DFT results

We ran DFT (r2SCAN) on Y₅Ru₄Pt (P4/mmm) and found that its DOS at EF with SOC is 0.48 per eV per atom and its SOC-corrected cohesive energy is 5.50 eV per atom. When Nb4Rh5Ir (P-1) is calculated with DFT (r2SCAN), the DOS at EF with SOC is 0.71 per eV per atom and the SOC-corrected cohesive energy is 6.32 eV per atom. When Pt₅Cu₃ (Cmmm) is calculated with DFT (r2SCAN), the DOS at EF with SOC is 0.79 per eV per atom and the SOC-corrected cohesive energy is 4.80 eV per atom. When Sr₃YSn₆ (R3̄c) is calculated with DFT (r2SCAN), the DOS at EF with SOC is 0.51 per eV per atom. When Na₂AgNpS₄ (P2/m) is calculated with DFT (r2SCAN), the DOS at EF with SOC is 0.20 per eV per atom. When Pd₂ZrSn (P6₃/mmc) is calculated with DFT (r2SCAN), the DOS at EF with SOC is 0.67 per eV per atom. When Ni₈SbP₂ (C2/m) is calculated with DFT (r2SCAN), the DOS at EF with SOC is 0.45 per eV per atom. When WMoFeB2 (Imm2) is calculated with DFT (r2SCAN), the DOS at EF with SOC is 0.39 per eV per atom. When Sc4Ge2Sb (I-42d) is calculated with DFT (r2SCAN), the DOS at EF with SOC is 0.63 per eV per atom. When TaV₄Mo (F4̄3m) is calculated with DFT (r2SCAN), the DOS at EF with SOC is 0.26 per eV per atom. When LaCoPdSb₂ (P4/nmm) is calculated with DFT (r2SCAN), the DOS at EF with SOC is 0.39 per eV per atom. When W₂Rh₅Pt (Amm2) is calculated with DFT (r2SCAN), the DOS at EF with SOC is 0.79 per eV per atom and the SOC-corrected cohesive energy is 6.10 eV per atom. When BiAlSe₂ (C2/c) is calculated with r2SCAN+rVV10, the DOS at EF with SOC is 0.13 per eV per atom. When InSn₄ (Immm) is calculated with DFT (r2SCAN), the DOS at EF with SOC is 0.44 per eV per atom. When Ti4AuGeC2 (P-6m2) is calculated with DFT (r2SCAN), the DOS at EF with SOC is 0.60 per eV per atom. We ran DFT (r2SCAN) on ordered Ta₀.₇₅Nb₀.₂₅W (Pmmm) and found that its DOS at EF with SOC is 0.78 per eV per atom and its SOC-corrected cohesive energy is 7.49 eV per atom.